Calculated properties

Compound & Space group & Theory & States at the Fermi level [per eV per atom] \\
\hline
AlGa2Fe5 & I4/mmm, No. 139 & r2SCAN & 0.56 \\
NiMoSi & P21/m, No. 11 & r2SCAN & 0.73 \\
Zn3Cu2Hf & P6/mmm, No. 191 & r2SCAN & 0.30 \\
Ta6NbPt & Amm2 & r2SCAN & 0.81 \\
Pd5In2Bi & I4/mmm & r2SCAN & 0.38 \\
LaZrNi8B2 & P6/mmm & r2SCAN & 0.46 \\
L12 SnNi3 & Pm-3m, No. 221 & r2SCAN & 0.53 \\
CuAl2-type NiZr2 & - & r2SCAN & 0.94 \\
BiCaSr2O6 & R-3, No. 148 & r2SCAN & 0.65 \\
Au7AgCu4 & P-1, No. 2 & r2SCAN & 0.26 \\
La4Si7 & C2221 & r2SCAN & 0.45 \\
Al2CoSc & Pnma, No. 62 & r2SCAN & 0.32 \\
Ta4N5 & I4/m, No. 87 & r2SCAN & 0.16 \\
ZnFeZr3 & Fmmm, No. 69 & r2SCAN & 0.82 \\
PtScP & Pnma, No. 62 & r2SCAN & 0.054 \\
Ni11Y3Ge4 & P63/mmc, No. 194 & r2SCAN & 0.83 \\